DFT results

Crystal; System; Theory; Remark; Mean abs(C_Q) of ¹¹⁵In over 25 sites where the atom is In [MHz]; min. absolute ¹¹⁵In QCC (C_Q, 25 In sites) [MHz]; Unsigned quadrupolar coupling C_Q of the ¹¹⁵In nucleus, greatest value among 25 sites where the species is In [MHz]; 1σ scatter of absolute ¹¹⁵In C_Q values over 25 sites occupied by In [MHz]; Average absolute ¹¹⁵In quadrupole coupling constant C_Q for the 5 sites where In is bonded to 3 O [MHz]; Average absolute ¹¹⁵In quadrupole coupling constant C_Q for the 13 sites where In is bonded to 4 O [MHz]
amorphous In-Ga oxide (In:Ga = 3:1); "metal with a share of the trapped electrons at interstitial H (charge -1; with two electrons trapped on metals)"; LAK on r2SCAN geometries; "such values missed their lab check, which had only other elements; a learned potential made the glass; most sites may ionize in a larger cell; some sites aren't minima in HSE06; some sites include a lasting rearrangement of the glass; most sites are probably less stable than at charge +1"; 256; 58; 529; 110; 347; 253